rutile SnO2 [P42/mnm], vacancy of O next to a vacancy of Sn, charge -1, spin 1/2, about C1 symmetry, nucleus: Sn with 6 O at 1.97 to 2.10 Å, 5.04 Å from the atom with the most spin; r2SCAN on HSE06 geometries (remark: the isotropic part lacks core polarization); ¹¹⁹Sn isotropic hyperfine parameter 27.4 MHz; anisotropic part (A∥ − a)/2 of the ¹¹⁹Sn hyperfine interaction -1.11 MHz